Calculated properties

PBEsol run on Ag₂AlBS₄ (I4̄) finished: calculated E_g = 2.0 eV
PET-OMat-S (machine-learned potential) run on BaCaN4 (C2), -3% biaxial strain in the (001) plane, other dimensions held (remark: without LO-TO splitting) finished: top zone-centre optical mode = 1599 cm^-1
HSE06 run on Cu₄ZrS₄ (I4̄2m) finished: calculated E_g = 2.9 eV
PBEsol run on Cu3Au-type VIr₃ finished: density of states within about 0.2 eV of the Fermi energy = 0.553 states/eV per atom, mean Fermi velocity ⟨v_F⟩ = 4.734 10⁵ m/s